Simulation summary

* RbFeS$_{2}$(001) surface (space group C2/c), 4.8 Å thin film: PBEsol mean distance to the nearest neighbour 2.411 Å, distance between the film's outermost nuclei 3.532 Å, shortest distance between two atoms 2.061 Å
* LaYO$_{3}$ (lanthanum yttrium oxide) (space group P3m1), (11$\bar{2}$0) face, 5.7 Å thin film: PBE mean distance to the nearest neighbour 2.195 Å, distance between the film's outermost nuclei 4.382 Å, shortest distance between two atoms 2.071 Å
* PdNi$_{4}$(10$\bar{1}$1) surface (space group R$\bar{3}$m), 4.5 Å thin film: PBE mean distance to the nearest neighbour 2.396 Å, distance between the film's outermost nuclei 4.059 Å, shortest distance between two atoms 2.333 Å
* GeTe (space group P63/mmc), (10-10) surface, 18.4 Å film: PBEsol mean distance to the nearest neighbour 2.881 Å, distance between the film's outermost nuclei 16.47 Å, shortest distance between two atoms 2.820 Å
* CoS2 (space group Pa-3), (001) surface, 10.8 Å film: PBEsol mean distance to the nearest neighbour 2.173 Å, distance between the film's outermost nuclei 9.412 Å, shortest distance between two atoms 2.160 Å
* AlCu (space group C2/m), (100) surface, 4.3 Å film: PBE mean distance to the nearest neighbour 2.625 Å, distance between the film's outermost nuclei 2.189 Å, shortest distance between two atoms 2.625 Å
* BaPtSb(11$\bar{2}$0) surface (space group P$\bar{6}$m2), 11.3 Å thin film: PBEsol mean distance to the nearest neighbour 2.860 Å, distance between the film's outermost nuclei 9.551 Å, shortest distance between two atoms 2.558 Å
* HfZr$_{2}$CN$_{2}$(010) surface (space group Immm), 4.6 Å thin film: PBE mean distance to the nearest neighbour 2.217 Å, distance between the film's outermost nuclei 2.380 Å, shortest distance between two atoms 2.209 Å
* TaNbO$_{5}$(010) surface (space group Cm), 7.7 Å thin film: PBEsol mean distance to the nearest neighbour 1.868 Å, distance between the film's outermost nuclei 6.262 Å, shortest distance between two atoms 1.833 Å
* CoCu3 (space group C2/c), (001) surface, 5.3 Å film: PBEsol mean distance to the nearest neighbour 2.415 Å, distance between the film's outermost nuclei 3.517 Å, shortest distance between two atoms 2.305 Å
* LaCoAl$_{4}$(001) surface (space group Pmma), 20.8 Å thin film: PBEsol mean distance to the nearest neighbour 2.538 Å, distance between the film's outermost nuclei 19.08 Å, shortest distance between two atoms 2.281 Å
* delafossite AgAlO2 (space group R-3m), (11-20) surface, 4.4 Å film: PBE mean distance to the nearest neighbour 1.889 Å, distance between the film's outermost nuclei 3.109 Å, shortest distance between two atoms 1.775 Å
* Ga$_{6}$Se$_{5}$S, atomically thin sheet: PBEsol (remark: doubtful) mean distance to the nearest neighbour 2.425 Å
* ordered Ga$_{0.2}$Al$_{0.8}$(001) surface (space group C2/m), 18.2 Å thin film: PBEsol mean distance to the nearest neighbour 2.790 Å, distance between the film's outermost nuclei 16.78 Å, shortest distance between two atoms 2.742 Å
* AgCuAu$_{2}$Sn$_{2}$(100) surface (space group Immm), 4.0 Å thin film: PBE mean distance to the nearest neighbour 2.717 Å, distance between the film's outermost nuclei 3.531 Å, shortest distance between two atoms 2.672 Å
* TaMoS$_{2}$Se$_{2}$ (space group Cm), atomically thin sheet, layer number N = 1: PBE+D3(BJ) mean distance to the nearest neighbour 2.467 Å, height between the outermost atoms 3.461 Å, lattice constant a 3.308 Å, lattice constant b 5.717 Å